First-principles data

* the gas-phase reaction YCp2(OH) → YCp2 + OH: a collision-limit estimate on PBE0-D3(BJ) (remark: not checked against measurements) log10(k∞,max/s⁻¹) at 200 °C -39.2, log10(k∞,max/s⁻¹) at 300 °C -29.4, log10(k∞,max/s⁻¹) at 400 °C -22.5
* the gas-phase reaction GaMe3(OMe2) → GaMe3 + Me2O: a collision-limit estimate on PBE0-D3(BJ) (remark: not checked against measurements; at the collision or kT/h limit) log10(k∞,max/s⁻¹) at 300 °C 13.1